Calculated properties

SCAN+rVV10 gives Al4Co3Fe in P4/mmm, #123 an average DOS within approximately ±0.4 eV of the Fermi level of 0.404 states/eV per atom, a spin polarization around the Fermi energy of -29.29 % and a largest local magnetic moment (spin contribution) of 0.543 μ_B.